Formula, Symmetry, Case, Functional, Density of states within about 0.2 eV of the Fermi level [states/eV per atom]
α-Ta2C, P-3m1, "(11-20) surface, 7.7 Å film", DFT-PBE, 0.618